First-principles data

[r²SCAN ΔSCF on r²SCAN+rVV10 geometries] uncovered (111) face of In2O3 in its bixbyite form, Cl atom (in ClF; bonded to F, and to O of the surface) of reacted ClF3 (split into ClF2 (on In and O) and F (on In)), surface coverage 0.56 nm⁻² (remark: its lab check passed, but had no case like this; other products may be lower; less sure, as electrons probably drifted into a level that the hole pulls down): core-level Cl 2p3/2 binding energy (from the vacuum level of the adsorbate-free surface, calibrated to one measured line) = 208.97 eV
[r²SCAN+rVV10] a single Ti adatom on bare anatase TiO2(101) (remark: this method missed its lab check on metal adatoms; one such structure, met by chance): adsorption energy from the free atom, once it has entered or rearranged the surface = -6.313 eV
[DFT-r2SCAN] CuAu-I ordered GaInAs2, carbon incorporated on the arsenic sublattice next to carbon incorporated on the arsenic sublattice, In and Ga in alternate (001) planes (the real alloy is mostly random), charge +2, C1 symmetry, local vibrational mode: the 3rd highest of 4 found about its light atoms: harmonic wavenumber = 304 cm-1, harmonic wavenumber (64-site cell, one k-point) = 299 cm-1, harmonic wavenumber (¹³C in place of ¹²C at both of the defect's C) = 296 cm-1
[DFT-HSE06] wurtzite gallium nitride (space group P6_3mc), zinc incorporated on the gallium sublattice next to the nitrogen vacancy, charge +1, spin 1/2, about Cs symmetry, nucleus: Ga with 4 N at 1.93 to 1.99 Å, 6.24 Å from the atom with the most spin (remark: this charge is never the stable one; rough, as it's sensitive to the k-mesh; the isotropic part lacks core polarization): isotropic ⁶⁹Ga hyperfine coupling a = 23.2 MHz, axial ⁶⁹Ga hyperfine coupling b (A∥ = a + 2b) = 1.15 MHz
[DFT-PBEsol] (2×1) Si(001) with H termination everywhere else, band of the antisymmetric deformation of GeH3 bonded to Si (mixed with the antisymmetric deformation of GeH3 bonded to Sn; 2 modes per cell) at the reacting site after the step Ge2H6(g) → GeH3* + GeH3* (at the two atoms of one dimer (bare Si and bare Sn)), 2.4 nm² per periodic cell (remark: the product may have lower forms): harmonic wavenumber (intensity-weighted mean) = 840 cm-1
[r²SCAN+rVV10] supported Rh_5 cluster on bare m-ZrO2(-111), lowest-energy geometry found, no chemical reaction with the support (remark: this method missed its lab check; rests on an intact structure that is metastable against reacting with the surface): binding energy per atom against isolated adatoms (positive if bound) = 1.17 eV, energy to detach one atom as an isolated adatom = 1.79 eV
[transition-state theory on r²SCAN+rVV10] amorphous SiO2 of low density, reaction Si-O + NH3 → Si-NH2 + H-O of one molecule with one Si-O bond, at one 1.63 Å bond picked as typical, with the attacked Si bonded to 4 O, and the leaving O to 2 Si at an angle of 127° to the bond (remark: not checked against measurements; the glass is a bond-switching model; other bonds change too; includes the molecule's move from another atom, where it may react more easily; no tunnelling or back reaction): log10 of the prefactor in s⁻¹ (including the zero-point term, 25 °C) = 14.6, log10 of the rate constant in s⁻¹ (once the molecule is beside the bond, 400 °C) = -4.9, log10 of the prefactor in s⁻¹ (including the zero-point term, 400 °C) = 13.5, log10 of the rate constant in s⁻¹ (once the molecule is beside the bond, 900 °C) = 2.6, log10 of the prefactor in s⁻¹ (including the zero-point term, 900 °C) = 13.2
[DFT-HSE06] monoclinic hafnium oxide (space group P2_1/c), aluminum incorporated on the hafnium sublattice next to the oxygen vacancy, O site in a shell of 4 Hf, mean radius 2.20 Å, charge states 0 and -1 with net moments of 1 μB and 0 μB respectively, the 0 state being metastable (remark: the host also self-traps holes; such barriers missed their lab check, and real ones can be far lower): Marcus capture barrier (hole capture at charge -1) = 2.46 eV
[DFT-HSE06] regular Hf atom (as a self-trapping site) near the interface of HfO2/nitrided SiO2 on Si(001), 0.5 Å on the a-SiO2 side of interface 3, the second one between SiO2 and HfO2, at a site bonded to 2 N + 3 O (remark: one site in one model; shallow levels aren't counted): stable charge across the gap of Si = 0.00 e
[G0W0@ωB97X-D3(BJ)//ωB97X-D3(BJ)] gaseous InF3(SMe2), name: (dimethyl sulfide)trifluoroindium (remark: not checked against measurements): binding energy of occupied level 8 (counted from the highest, with levels of like energy grouped) = 15.5 eV, binding energy of occupied level 9 (counted from the highest, with levels of like energy grouped) = 15.8 eV, binding energy of occupied level 10 (counted from the highest, with levels of like energy grouped) = 16.2 eV, binding energy of occupied level 11 (counted from the highest, with levels of like energy grouped) = 16.9 eV, binding energy of occupied level 12 (counted from the highest, with levels of like energy grouped) = 21.3 eV, binding energy of occupied level 13 (counted from the highest, with levels of like energy grouped) = 24.3 eV
[HISS] a Ga dangling bond (backed by three N) with added OH near the interface of SiO2 on the polar faces of Al0.25Ga0.75N, 0.6 Å into the Al0.25Ga0.75N from interface 1, the metal face, (0001), of Al0.25Ga0.75N against SiO2 (remark: one site in one model; the site was built around H, so may be tight; a lower structure may be missing; the passivant also bonds to other atoms; not checked against measurements): passivation reaction energy (negative if exothermic) exchanging atoms with O2 molecules and H2 molecules (Fermi level at mid-gap of Al0.25Ga0.75N) = -3.23 eV, passivation reaction energy (negative if exothermic) from H2O, releasing 1/2 H2 (Fermi level at mid-gap of Al0.25Ga0.75N) = -0.47 eV
[rev-vdW-DF2] pristine (0001) surface of hexagonal La2O3, ordered monolayer of the alcohol C8H18O (R-OH → RO* + H*, R = octyl, H* on a surface anion), surface density 2.99 molecules per nm², 2 in each cell (remark: this kind of calculation missed its lab check; includes a rearrangement of the surface): monolayer thickness (from the uncoated surface's top atom to the molecules', not counting H) = 6.8 Å
[DFT-r2SCAN] interstitial Ag in organosilicate glass (SiCOH) with a CH3/Si ratio of 2/3, in charge state +1, mean value across supercells (remark: not checked against measurements; the glass is a bond-switching model): barrier to migrate 10 Å from its lowest site = 0.72 eV
[HSE06-D3(BJ)//r²SCAN+rVV10] fluorinated α-Al2O3(0001) with 15.3 F/nm², ligand transfer F* + GaCl3 → Cl* + GaFCl2, which hands Cl to a top Al atom (originally bonded to 3 O and 3 F), 1.37 nm² slab cell (remark: not checked against measurements; a surface atom is also pulled from its site): reaction energy (from the separated reactants to the adsorbed products, before desorption) = 1.59 eV
[G0W0@ωB97X-D3(BJ)//ωB97X-D3(BJ)] gaseous N2O, name: nitrous oxide (remark: not checked against measurements): binding energy of occupied level 4 (counted from the highest, with levels of like energy grouped) = 20.2 eV, binding energy of occupied level 5 (counted from the highest, with levels of like energy grouped) = 33.4 eV, binding energy of occupied level 6 (counted from the highest, with levels of like energy grouped) = 38.3 eV
[transition-state theory on r²SCAN+rVV10] β-Si3N4(0001) (NH2: 6.0/nm², NH: 6.0/nm²), reaction N-Ti(NH2)(NMe2)2* + NH3 → N-Ti(NH2)2(NMe2)* + HNMe2 (co-reactant's ligand exchange; following N-H* + Ti(NMe2)4 → N-Ti(NMe2)3* + HNMe2 and then N-Ti(NMe2)3* + NH3 → N-Ti(NH2)(NMe2)2* + HNMe2; the grafted Ti is bonded to one NH of the surface), A_cell = 1.50 nm² (remark: this method missed its lab check on barriers): log10 of the rate constant of crossing the barrier in s⁻¹ (from the adsorbed state, 300 °C) = 5.0, log10 of the rate constant of crossing the barrier in s⁻¹ (from the adsorbed state, 400 °C) = 6.1